Calculated properties

Q: What does r²SCAN on HSE06 geometries give for a B–Cu defect pair (B_Si–Cu_i) in α-quartz silica (space group P3_221, No. 154) (charge -1, spin 1/2, about C2 symmetry, nucleus: O with 2 Si at 1.61 to 1.62 Å, 4.61 Å from the atom with the most spin, mean of 2 alike) (remark: this charge is never the stable one)?
A: The quadrupole coupling eQVzz/h of ¹⁷O is -4.62 MHz and the net spin on the atom (in its Voronoi cell) is 0.007 electrons.

Q: What does r²SCAN on HSE06 geometries give for P on Hf's site in monoclinic HfO2 (space group P21/c) (charge 0, spin 1/2, about C1 symmetry, nucleus: O with 1 P at 1.57 Å and 2 Hf at 2.21 to 2.29 Å, 1.57 Å from the atom with the most spin) (remark: this charge is never the stable one)?
A: The quadrupole coupling eQVzz/h of ¹⁷O is -5.84 MHz and the net spin on the atom (in its Voronoi cell) is 0.080 electrons.